formula	symmetry	method	mean distance between the lead site and the 12 closest atoms [Å]
Ca₃La₆BC₂Pb₃	C2/m	DFT-r2SCAN	3.681
PbMn₁₆Ge	C2/m	DFT-r2SCAN	2.689